First-principles data

C substituting for Si at the (011) twin boundary in MnP-type NiSi, 1.51 solute atoms per nm²; RPBE (remark: not checked against measurements); segregation energy at the most favorable site relative to the corresponding bulk NiSi site, negative if segregating -0.32 eV